r2SCAN with the coupling to phonons gives PtZnGe (space group R-3m) a Sommerfeld coefficient γ in r2SCAN of 2.91 mJ/(mol K²).